First-principles data

Ba2SrSbO6 [#225] by r²SCAN => imaginary part of the dielectric constant due to interband transitions at 3 eV 0.00, imaginary part of the dielectric constant due to interband transitions at 5 eV 0.00